Computed values

ZrWO<sub>4</sub> in I4<sub>1</sub>/amd, No. 141, neutral Ne interstitial defect (Ne<sub>i</sub>), simulation box of 24 atoms | HSE12 | N(E) within ~0.4 eV of E<sub>F</sub> 0.117 states/eV per atom
ZrMo2VS8 in Imm2 | GGA-PBEsol | N(E) within ~0.4 eV of E<sub>F</sub> 0.270 states/eV per atom | spin polarisation in the vicinity of the Fermi level 32.65 % | maximum atom-resolved spin moment 1.087 μB
BaLaPt<sub>8</sub>B<sub>2</sub> in P6/mmm, No. 191, neutral B on the Pt site (B<sub>Pt</sub>) (6-fold site), simulation box of 36 atoms | r²SCAN+D3(BJ) | N(E) within ~0.4 eV of E<sub>F</sub> 0.344 states/eV per atom
Fe<sub>11</sub>Co in P-6m2, No. 187 | r²SCAN | N(E) within ~0.4 eV of E<sub>F</sub> 1.292 states/eV per atom
AuAg2 in I41/amd, neutral Ag-on-Au antisite, 24-atom cell | DFT-LDA | N(E) within ~0.4 eV of E<sub>F</sub> 0.296 states/eV per atom
TiPdNiAl in F-43m, No. 216, neutral Ni-site vacancy (V<sub>Ni</sub>), simulation box of 32 atoms | SCAN | N(E) within ~0.4 eV of E<sub>F</sub> 0.720 states/eV per atom
Ca2Ni4InSb3 in P-4m2, neutral Sb-on-Ni antisite (site 2 of 3), 30-atom cell | r²SCAN | N(E) within ~0.4 eV of E<sub>F</sub> 0.450 states/eV per atom
TaNi<sub>6</sub>Cu<sub>5</sub> in P2/m, No. 10, neutral Ta on the Cu site (Ta<sub>Cu</sub>) (next to 3 Cu, 8 Ni and 1 Ta), simulation box of 24 atoms | HSE | N(E) within ~0.4 eV of E<sub>F</sub> 0.314 states/eV per atom
HfTa<sub>2</sub>AlC<sub>2</sub> in P6<sub>3</sub>/mmc, No. 194, Ge-on-C substitution (Ge<sub>C</sub>), 1/16 substitution | GGA-PBEsol | N(E) within ~0.4 eV of E<sub>F</sub> 0.286 states/eV per atom
FeAl6Si2 in P-62m | HSE | N(E) within ~0.4 eV of E<sub>F</sub> 0.253 states/eV per atom
LaZnC in C2/m, No. 12, Au-on-Zn substitution (Au<sub>Zn</sub>), 1/8 substitution | HSE | N(E) within ~0.4 eV of E<sub>F</sub> 0.572 states/eV per atom
V2WFe4Ga in Pmmm | r²SCAN (remark: doubtful) | N(E) within ~0.4 eV of E<sub>F</sub> 0.824 states/eV per atom | spin polarisation in the vicinity of the Fermi level 5.66 % | G<sub>VRH</sub> 74.76 GPa | Young's modulus (Voigt–Reuss–Hill average) 192.3 GPa | maximum atom-resolved spin moment 2.580 μB | Poisson's ratio ν<sub>H</sub> in the Hill approximation 0.286
La2Rh4AgAs3 in P-4m2, neutral Ag-on-La antisite, 30-atom cell | HSE12s | N(E) within ~0.4 eV of E<sub>F</sub> 0.376 states/eV per atom
HfTa2Nb3N6 in P-6m2 | HISS | N(E) within ~0.4 eV of E<sub>F</sub> 0.134 states/eV per atom
Mo6PtGa in Pm-3, neutral Mo vacancy, 32-atom cell | GGA-PBEsol | N(E) within ~0.4 eV of E<sub>F</sub> 0.764 states/eV per atom
Pt<sub>3</sub>NiCu<sub>4</sub> in Amm2, No. 38 | WC | N(E) within ~0.4 eV of E<sub>F</sub> 0.975 states/eV per atom | spin polarisation in the vicinity of the Fermi level -13.76 % | maximum atom-resolved spin moment 0.295 μB
LaYPd5Ga2 in P4/mmm | HSE | N(E) within ~0.4 eV of E<sub>F</sub> 0.402 states/eV per atom
GaAl3N2As2 in P3m1 | r²SCAN | N(E) within ~0.4 eV of E<sub>F</sub> 0.091 states/eV per atom
Ta3W5 in Im-3m, neutral W vacancy (next to 6 Ta and 2 W), 32-atom cell | r²SCAN | N(E) within ~0.4 eV of E<sub>F</sub> 0.614 states/eV per atom
orthorhombic intermetallic SrPtCuAl₅ in Imm2 | GGA-PBEsol | N(E) within ~0.4 eV of E<sub>F</sub> 0.284 states/eV per atom
Hf4Co7Ge6 in Im-3m, V substituting for Co (6-fold site), 7.14% V | r²SCAN | N(E) within ~0.4 eV of E<sub>F</sub> 0.473 states/eV per atom
Sc<sub>2</sub>AgAl<sub>2</sub> in P4/mbm, No. 127, Au-on-Ag substitution (Au<sub>Ag</sub>), 1/6 substitution | r²SCAN | N(E) within ~0.4 eV of E<sub>F</sub> 0.644 states/eV per atom
Fe<sub>7</sub>Rh in R-3m, No. 166, neutral Rh-site vacancy (V<sub>Rh</sub>), simulation box of 32 atoms | MGGAC | N(E) within ~0.4 eV of E<sub>F</sub> 0.683 states/eV per atom | spin polarisation in the vicinity of the Fermi level -64.19 % | total magnetic moment per cell 80.79 μB | maximum atom-resolved spin moment 2.961 μB
ZrCu<sub>6</sub>Ga<sub>6</sub> in C2/m, No. 12 | HSE | N(E) within ~0.4 eV of E<sub>F</sub> 0.204 states/eV per atom
Zr<sub>5</sub>Ga<sub>3</sub> in P6<sub>3</sub>/mcm, No. 193, Al-on-Ga substitution (Al<sub>Ga</sub>), 16.7% Al doping | r²SCAN | N(E) within ~0.4 eV of E<sub>F</sub> 0.898 states/eV per atom
Ta<sub>3</sub>Sn in P4/mmm, No. 123, neutral Sn-site vacancy (V<sub>Sn</sub>), simulation box of 32 atoms | rVV10 | N(E) within ~0.4 eV of E<sub>F</sub> 0.736 states/eV per atom
Sr<sub>3</sub>Pd<sub>6</sub>Sn<sub>3</sub>AsP<sub>2</sub> in Fmm2, No. 42 | optB88-vdW | N(E) within ~0.4 eV of E<sub>F</sub> 0.445 states/eV per atom
V5Se4 in I4/m, Si substituting for V (12-fold site), 20% Si | AM05 | N(E) within ~0.4 eV of E<sub>F</sub> 0.709 states/eV per atom
TaMoSSe<sub>3</sub> in P3m1, No. 156, P-on-S substitution (P<sub>S</sub>) (next to 3 Mo), 1/6 substitution | MS-PBEl | N(E) within ~0.4 eV of E<sub>F</sub> 0.434 states/eV per atom
U<sub>4</sub>Re<sub>7</sub>Si<sub>6</sub> in Im-3m, No. 229, Ga-on-Si substitution (Ga<sub>Si</sub>), 1/12 substitution | rVV10+SOC | N(E) within ~0.4 eV of E<sub>F</sub> 0.922 states/eV per atom
TaW3S5Se3 in P3m1, Mo substituting for W (site 1 of 3), 1 in 9 | r²SCAN+D3(BJ) | N(E) within ~0.4 eV of E<sub>F</sub> 0.182 states/eV per atom
WO2 in Fm-3m, In substituting for W, 1 in 8 | SCAN+rVV10 | N(E) within ~0.4 eV of E<sub>F</sub> 1.042 states/eV per atom